DFT results

Compound; Symmetry; Case; Theory; Remark; Result
polar Pca2₁ ZrO₂ containing Y on 6.25% of cation sites together with compensating O-site vacancies on 1.56% of O sites; -; (001) film at 0% biaxial strain, one quasi-random Zr30Y2O63 cell; DFT-PBEsol; not checked against measurements; "lattice parameter a 5.265 angstrom; cell length b 5.066 angstrom; cell parameter c 5.099 angstrom"
CH₃-functionalized a-SiO₂ with 4.1 Si-CH₃ sites per nm²; -; F atom (bonded to Si of the surface) of reacted F2 (split into F (on Si) and CH3F (with CH3 from the slab, with no bond to the surface)), coverage 0.69 per nm²; PBEsol ΔSCF on r2SCAN+rVV10 geometries; "its lab check passed, but had no case like this; one small patch, and a learned potential made the glass; other products may be lower"; F 1s core-electron binding energy (CEBE) from the adsorbate-free substrate's vacuum level on a scale anchored to one measured line 691.60 eV
amorphous oxide with a metal composition of In:Ga:Zn = 4:1:1; -; "O atom (bonded to 3 In and 1 Zn; 3.21 Å from the defect) at interstitial H (charge -1; as H on metal; nearest metals Zn at 1.7 Å, In at 2.3 Å, In at 2.4 Å, In at 2.5 Å and In at 3.0 Å)"; HSE06 on r2SCAN geometries; "such values missed their lab check; a learned potential made the glass; usually not the lowest form at this charge; includes a lasting rearrangement of the glass"; ¹⁷O NMR quadrupolar coupling parameter C_Q 2.28 MHz
diamond cubic Si; Fd-3m; Pd on Si's site next to interstitial H, charge +1, Cs symmetry; RPBE at r2SCAN's lattice; -; H–Si bond length at the defect (64-site supercell, single k-point) 1.626 angstrom
CH₄ on an initially clean (110) surface of NiAl; -; coverage 1.08 per nm², intact; r2SCAN+rVV10; -; "E_def(surface) 0.00 eV; deformation energy of the adsorbate 0.00 eV; interaction energy of the strained adsorbate and surface in the distortion/interaction analysis -0.12 eV; nonlocal dispersion contribution to the adsorption energy -0.09 eV; change in vibrational zero-point energy (ZPE) due to adsorption 0.01 eV; top harmonic vibrational wavenumber of the adsorbate 3141 1/cm"
low-density a-InGaZnO₄ model with ρ = 5.53 g·cm⁻³; -; "In atom (bonded to 6 O; 3.56 Å from the defect) at an O vacancy holding one H (charge +1; as H on metal; the missing O was bonded to 1 In, 1 Ga and 1 Zn; nearest metals Zn at 1.9 Å, In at 2.1 Å, Ga at 2.7 Å, Zn at 3.4 Å and Zn at 3.4 Å)"; DFT (r2SCAN); "such values missed their lab check, which had only other elements; a learned potential made the glass; includes a lasting rearrangement of the glass; the sign means little, as η is near 1"; "C_Q(¹¹⁵In) -192 MHz; η (EFG) 0.99"
single Ag_Si defect 4.5 Å beneath the Si-terminated CoSi₂(111) surface; -; -; BEEF-vdW on rescaled rev-vdW-DF2 geometries; "the same calculation in rev-vdW-DF2 missed its lab check on pure metals; the thin clean slab is slightly more stable with its upper planes slid"; "reaction energy ΔE for host + Ag(s) → Ag-substituted host + Si(s) 2.33 eV; energy change on moving the impurity to this site from an equivalent site 6.1 Å below the surface 0.01 eV"
3C-SiC; F4̄3m, No. 216; As at an interstitial site; r2SCAN with HSE06 band edges; "a lower state may be missing; the guest may have taken a host atom's site"; "zero-phonon line energy E_ZPL for capture of a hole by the defect with charge +1 1.23 eV; Franck–Condon shift for hole capture at charge +1 0.37 eV; avg. phonon energy (h⁺ capture at q = +1) 122 meV; lower-bound Huang-Rhys factor for capture of a hole by the defect with charge +1 3.1; classical barrier for nonradiative hole capture in charge state +1 0.50 eV; emission FWHM at 300 K for hole capture in charge state +1 0.51 eV"
interstitial Sn solute atom in organically modified silicate glass (SiCOH) with two methyl groups to every three Si; -; charge +2, mean over cells' lowest sites; DFT (r2SCAN); the glass is a bond-switching model; "net Bader charge of Sn 1.54 e; net spin moment 0 μB"
wurtzite BeO; P6₃mc, No. 186; Sb-for-Be substitution, charge +1, no free-carrier scattering, 1e20 defects/cm³, averaged over directions; r2SCAN + T-matrix and Boltzmann transport; "this method missed its lab check on dopants that give free carriers; the defect's scattering is probably a little low"; "relative decrease in lattice thermal conductivity κL at 300 K 70 %; increase in inverse thermal conductivity at 300 K 6.6 m K/kW"
CCO adsorbed on the Ir(111) surface precovered with 3.9 × 10^14 CO/cm²; -; 1.03 nm² cell; rev-vdW-DF2; this method missed its lab check on clean surfaces; "formation energy referenced to gas-phase CH₄, H₂O and H₂ 2.89 eV; change in adsorption energy relative to the clean surface (positive = weaker binding) 0.17 eV"
Y₅Ni₂Bi; I4/mcm, No. 140; r2SCAN structure; PBEsol + Boltzmann transport with a constant relaxation time; the same calculation in r2SCAN missed its lab check on Hall coefficients for a constant mean free path; "weak-field ordinary Hall coefficient at 295 K with the magnetic field along the a axis 6.84 ×10⁻¹⁰ m³/C; low-field ordinary RH (295 K, H ∥ c) -7.15 ×10⁻¹⁰ m³/C; low-field ordinary Hall constant at 295 K, averaged over field directions (positive if hole-like) 2.18 ×10⁻¹⁰ m³/C"
gaseous RuH2Cl; -; name: chlorodihydridoruthenium; PBE0-D3(BJ)//ωB97X-D3(BJ); "not checked against measurements; a species has a lower, rearranged form; a ground state's spin is unsure"; adiabatic ionisation potential (AIP) for forming the rearranged cation 8.14 eV
reaction Ru(dmbd)(CO)3* → Ru(CO)3* + dmbd* on Ru(0001) precovered with 7.5 H per nm²; -; 1.59 nm² cell, dmbd: 2,3-dimethylbutadiene; harmonic transition-state theory on optB88-vdW//rev-vdW-DF2; "the same calculation in rev-vdW-DF2 missed its lab check on clean surfaces' barriers; DFT didn't follow the whole path; may be too fast, as any rise to the separated fragments isn't counted"; log10 γ (reaction probability per gas-phase collision with the surface, no blocking by the layer, 300 °C) 0.0
O₂Si≡Si• centre near the SiO₂/Si(001) interface, model 2; -; 0.9 Å into the amorphous SiO2 from interface 1, total charge 0, reaction: Si• + HCl → Si-Cl + H; r2SCAN+rVV10; "one path at one site in one model; a route with other bond changes is lower; not checked against measurements"; "forward energy barrier 0.62 eV; activation energy of the reverse reaction 0.41 eV"
single interstitial Ga atom in a-AlN; -; mean over cells' lowest sites; DD-PBE0 on r2SCAN geometries; "not checked against measurements; a learned potential made the glass"; transition level (+3/+1) above Ev 1.74 eV